{"compound": "InGaZnO4 with an amorphous structure", "system": "O atom (neighbours Ga at 1.87 Å (which has 4 O), Zn at 1.94 Å (5 O), Zn at 2.07 Å (4 O)), defect-free quenched configuration #5, spectral broadening 1 eV, measured ZnO peak used as the energy calibration standard", "method": "LAK with a full core hole on r²SCAN geometries", "remark": "such values missed their lab check; a learned potential made the glass", "onset energy of the oxygen K-edge NEXAFS spectrum at the 0.25 Mb level [eV]": 531.79, "center of gravity of the O K-edge absorption from 528 to 548 eV [eV]": 538.63, "location of the 1st of 3 maxima in the O K-edge absorption cross-section [eV]": 534.1, "hν at the 2nd of 3 O K-edge absorption maxima [eV]": 541.0, "O K-edge XAS peak energy E_peak (3rd of 3) [eV]": 545.1}